With DFT-HSE06, we obtain for cerium replacing zirconium (Ce_Zr) in tetragonal ZrO₂ (remark: not checked against measurements) a lowest charge state that is stable of -1 e.